* reaction CNH* → NH* + C* on Si-terminated ZrSi2(021) (axes c < a < b): harmonic transition-state theory on optB88-vdW//rev-vdW-DF2 (remark: the same calculation in rev-vdW-DF2 missed its lab check on barriers) log10 of the forward rate constant in s⁻¹ (200 °C) 5.0, log10 of the forward rate constant in s⁻¹ (300 °C) 6.4, log10 of the forward rate constant in s⁻¹ (400 °C) 7.4, log10 of the backward rate constant in s⁻¹ (300 °C, per site at unit coverages) -7.3
* the reaction CH3CH* → CH3C* + H* on Ru(10-15): harmonic transition-state theory on optB88-vdW//rev-vdW-DF2 (remark: the same calculation in rev-vdW-DF2 missed its lab check on barriers) log10 of the forward rate constant in s⁻¹ (200 °C) 10.1, log10 of the forward rate constant in s⁻¹ (300 °C) 10.5, log10 of the forward rate constant in s⁻¹ (400 °C) 10.9, log10 of the backward rate constant in s⁻¹ (300 °C, per site at unit coverages) 5.6
* monoclinic zirconium dioxide [P2$_1$/c], Cl–H complex ($\mathrm{Cl_{O}}$–$\mathrm{H_{i}}$), in its lowest form at each charge: r²SCAN (remark: not checked against measurements) transition level above valence band (0/-1) 4.11 eV, pressure coefficient of the transition level's height above the valence band (0/-1) 18 meV/GPa, pressure coefficient of the transition level's depth below the conduction band (0/-1) -18 meV/GPa
* hydroxylated α-Al2O3(0001), with 15.3 bridging OH per nm², reaction O-H* + O-SiH3* → (O)2SiH2* + H2 (later ligand exchange; following O-H* + SiH3(NiPr2) → O-SiH3* + HNiPr2; the grafted Si is bonded to one O of the surface), 1.37 nm² cell: transition-state theory on rev-vdW-DF2//r2SCAN+rVV10 (remark: r2SCAN+rVV10 missed its lab check on barriers) log10 of the rate constant of crossing the barrier in s⁻¹ (100 °C) -4.2, log10 of the rate constant of crossing the barrier in s⁻¹ (200 °C) -0.7, log10 of the rate constant of crossing the barrier in s⁻¹ (300 °C) 1.5, log10 of the rate constant of crossing the barrier in s⁻¹ (400 °C) 3.1
* clean wurtzite ZnO(10-10) surface, reaction Zn* + 2 HCl(g) + N2H4(g) → Zn vacancy holding 2 H + ZnCl2(N2H4)(g) at a top Zn atom (originally bonded to 3 O), 1.34 nm² cell: rev-vdW-DF2//r2SCAN+rVV10 (remark: not checked against measurements) overall reaction energy per atom removed -2.15 eV
* fragmentation of gas-phase ZrF$_2$(NH$_2$)⁺ to NH$_2$⁺ and neutral ZrF$_2$: ωB97M-V//ωB97X-D3(BJ) (remark: not checked against measurements; a ground state's spin is unsure) dissociation energy at 0 K 8.69 eV
* surface-bound C$_6$H$_6$ on the (110) facet of tungsten, 1.14 nm² cell: rev-vdW-DF2 work function (3.5 per nm²) 3.44 eV, mean Bader charge per adsorbate (3.5 per nm²) -1.14 e
* amorphous SiO$_2$ surface with an OH density of 4.1 nm⁻², MoF6 adsorbed on a full inhibitor layer of trimethoxy(propyl)silane (bound by Si(nPr)(OMe)3 + H* → SiC5H13O2* + CH4O; 2.8 per nm²), less one molecule per cell,, 1.45 nm² cell: HSE06-D3(BJ)//r2SCAN+rVV10 (remark: not checked against measurements; one patch of a glass that a learned potential made; the slab has a lower form) molecular adsorption energy (negative if bound) -0.53 eV